DFT results

| compound | symmetry | case | method | remark | result |
|---|---|---|---|---|---|
| CdGaAlSeS2Te | P1 | - | HSE | doubtful | hole eff. mass (directional harmonic avg.) 0.471 m_e |
| Cu2InBS4 | I-4 | - | PET-OMAD-S (machine-learned potential) | - | mean κ_lat (T = 300 K) 3.741 W m⁻¹ K⁻¹; κ_L (⊥ c, 300 K) 3.744 W m⁻¹ K⁻¹; c-axis phonon thermal conductivity κ_ph at T = 300 K 3.736 W m⁻¹ K⁻¹; average κ_L at 300 K (isotopically pure) 3.771 W m⁻¹ K⁻¹ |
| RbAlPH | P63mc | +3% biaxial strain in the (0001) plane, other dimensions held | HSE | - | theoretical band gap E_g 2.97 eV |
| Ag5Sn | R32 | - | HSE | without LO-TO splitting | highest phonon wavenumber at q = 0 (without LO–TO splitting) 152 cm^-1 |